Crystal, Case, Functional, Remark, Result
gaseous Al(iBu)Cl2, name: dichloro(isobutyl)aluminium, r²SCAN-D4//ωB97X-D3(BJ), this method's mean absolute error is over its lab check's limit, vertical ionization energy 9.75 eV
gaseous InCl2(NH3), name: amminedichloroindium, ωB97M-V without VV10//ωB97X-D3(BJ), not checked against measurements, mean static electronic polarizability 12.5 Å³
gaseous HfClBr2, name: dibromochlorohafnium, ωB97M-V//ωB97X-D3(BJ), not checked against measurements, vertical ionization energy 7.90 eV; adiabatic ionization energy 7.67 eV; vertical electron affinity 1.33 eV; adiabatic electron affinity 1.37 eV; anion vertical detachment energy 1.47 eV
H3PO4-mediated hydrolytic B-O cleavage of BF2-OSi(OH)3 (a cluster representing borosilicate glass) in water, "extra explicit waters: 3, etchant: 1 M, mechanism: associative", r²SCAN-D4/SMD//B3LYP-D4, this method missed its lab check; the change with temperature is unreliable, "log10 of the Eyring rate per bond in s⁻¹ (80 °C, 1 mol/L of etchant) 6.7; log10 of the Eyring rate per bond in s⁻¹ (160 °C, 1 mol/L of etchant) 8.1"